Calculated properties

## orthorhombic CdSbTl (Pnma, no. 62)
PBEsol results
remark: doubtful: it relaxed to a cell whose proportions differ from the given one's by over 8%
average DOS within approximately ±0.4 eV of the Fermi level: 0.150 states/eV per atom